Calculated properties

crystal, case, theory, result
"(111)-oriented Si slab with one Si-H bond per top atom, to which 5.2 HF per nm² is then added", "recoil ejection of SiF3 from the surface, one run with SiF3 recoiling as a unit at an initial 6.271 eV along the outward normal, bound to the surface by 1 Si–Si bond, its Si starting 1.13 Å below the uppermost atom, 1.15 nm² supercell at 0 K", r2SCAN molecular dynamics, rise of the SiF3 (at 14.8 fs) 0.55 Å; rise of the SiF3 (at 28.3 fs) 1.03 Å; rise of the SiF3 (at 43.3 fs) 1.51 Å; rise of the SiF3 (at 61.3 fs) 2.02 Å; rise of the SiF3 (at 82.3 fs) 2.52 Å; rise of the SiF3 (at 109.3 fs) 3.01 Å
"Si0.5Ge0.5(100)-(2×1), with one H on each dimer atom, then modified (H replaced by F: 6.5 per nm²)", "recoil ejection of SiF3 from the surface, 3.594 eV of recoil energy imparted along the outward normal to the entire SiF3 moiety, attached via 1 Si–Ge bond with its Si lying 0.98 Å beneath the topmost atom, 1.22 nm² simulation cell, 0 K, single run", r2SCAN molecular dynamics, rise of the SiF3 (at 20.82 fs) 0.57 Å; rise of the SiF3 (at 40.43 fs) 1.02 Å; rise of the SiF3 (at 69.85 fs) 1.54 Å; rise of the SiF3 (at 112.35 fs) 2.01 Å; rise of the SiF3 (at 184.27 fs) 2.52 Å